Computed values

crystal  space group  case  theory  remark  result
Ga5AlN6  Pm  Va_Ga× (site 5 of 5), 24-atom supercell  rMS-RPBEl  -  net spin magnetisation per cell 3 Bohr magnetons; maximum site-projected spin moment 0.529 Bohr magnetons
RbKNaSb  F-43m  Sn_Sb, 1 of 8 replaced  PBEsol+SOC  doubtful: the moment doesn't fit the electron count, so bands are partly filled on this k-mesh  net spin magnetisation per cell 0.697 Bohr magnetons; maximum site-projected spin moment 0.154 Bohr magnetons; maximum absolute m_orb over all atomic sites 0.035 Bohr magnetons
Mg3ZnSn2O8  Imm2  Va_Mg× (6-fold site), 28-atom supercell  DFT-PBEsol  -  net spin magnetisation per cell 2 Bohr magnetons; maximum site-projected spin moment 0.422 Bohr magnetons
Fr2LuAgBr6  Fm-3m  H_i×, 30-atom supercell  DFT-PBEsol  -  net spin magnetisation per cell 1 Bohr magnetons; maximum site-projected spin moment 0.745 Bohr magnetons
Ca2Bi2O7  Imma  Zr_Bi (site 1 of 2), 1 of 8 replaced  DFT-r2SCAN  -  net spin magnetisation per cell 1 Bohr magnetons; maximum site-projected spin moment 0.339 Bohr magnetons
GeSi5  Cc  Va_Si× (site 2 of 5), 72-atom supercell  DFT-r2SCAN  doubtful: the moment doesn't fit the electron count, so bands are partly filled on this k-mesh  net spin magnetisation per cell 1 Bohr magnetons; maximum site-projected spin moment 0.175 Bohr magnetons
NbSeI3  C2/c  Sb_Se, 1 of 8 replaced  r2SCAN+D3(BJ)  -  net spin magnetisation per cell 1 Bohr magnetons; maximum site-projected spin moment 0.252 Bohr magnetons
MgCd2SeTe2  P3m1  H_i×, 36-atom supercell  DFT-PBEsol  doubtful: the moment doesn't fit the electron count, so bands are partly filled on this k-mesh  net spin magnetisation per cell 0.778 Bohr magnetons; maximum site-projected spin moment 0.059 Bohr magnetons
BiTaO4 (bismuth tantalate)  P-1  Ni_Bi (site 2 of 2), 12.5% Ni-doped  DFT-PBEsol  -  net spin magnetisation per cell 1 Bohr magnetons; maximum site-projected spin moment 0.580 Bohr magnetons
LiBa2GaS4  P2_1/m  As_S (site 1 of 3), 1 of 16 replaced  DFT (LDA)  -  net spin magnetisation per cell 0.999 Bohr magnetons; maximum site-projected spin moment 0.308 Bohr magnetons
CsAuZnTe2  C2/m  Cu_Zn, 1 of 6 replaced  DFT-r2SCAN  -  net spin magnetisation per cell 1 Bohr magnetons; maximum site-projected spin moment 0.201 Bohr magnetons
Co2PtNi2Al5  P4mm  Pt_Co× (site 2 of 2), 40-atom supercell  r2SCAN+rVV10  doubtful  net spin magnetisation per cell 3.585 Bohr magnetons